DFT results

Formula; Symmetry; System; Method; Remark; Result
Y3TlF10; Fm-3m, cubic; -; r²SCAN; -; volume 13.9 Å3/atom
TaNbO4; P21; -; r²SCAN; -; K_0 238 GPa
HfCu2I6; P21/c, monoclinic; -; r2SCAN+D4; -; volume 35.8 Å3/atom
ordered CaGe0.5Si0.5N2; I-4, tetragonal; -; HSE; -; total magnetic moment per atom 0.00 μB per atom
TiBe4PbO7; P63mc, hexagonal; -; an optimally tuned hybrid with spin-orbit coupling; -; calculated electronic band gap 4.69 eV
Ni4GeO6; C2/m, monoclinic; -; r2SCAN+U; -; volume 9.7 Å3/atom
GdY16ScGa6O36; Cm; (31-1) surface; r²SCAN; may be polar; E_surf 1.35 J m-2
ZnNdAsO; R-3m, rhombohedral; gap: HSE06, wavelength: 589, thickness: 500; an independent-particle absorption spectrum (r2SCAN, shifted to HSE06's gap); 4f levels left out; "calculated absorption onset offset E_onset − E_g 0.89 eV; n at 589 nm 3.22; optical birefringence at 589 nm 0.038"
PbInHf12Ge4C6; P-6, hexagonal; -; r²SCAN; -; total magnetic moment per atom 0.00 μB per atom
ScPb5KO12; Cm, monoclinic; -; r2SCAN+rVV10; -; "ρ 7.28 g/cm^3; decomposition energy (negative if stable) 34 meV per atom; cohesion energy 4.35 eV atom⁻¹"
TaGdO4; P21/c, monoclinic; -; r²SCAN; -; ΔE_f -3.50 eV atom⁻¹
Zr2CO; I41/amd, tetragonal; (100) surface plane; r²SCAN; -; electron work function 2.32 eV
FeTa2O6; P42/mnm; -; r²SCAN; -; K_0 206 GPa
Li4MgCdAs2Te; P3m1; -; r2SCAN+rVV10; -; "ρ 3.93 g/cm^3; decomposition energy (negative if stable) 20 meV per atom; cohesion energy 2.89 eV atom⁻¹"
Mg26LiSe26I; F-43m, cubic; (111) surface plane; r²SCAN; may be polar; E_surf 0.71 J m-2
MgIrGa; Pnma; -; GGA-PBEsol; -; K_0 117 GPa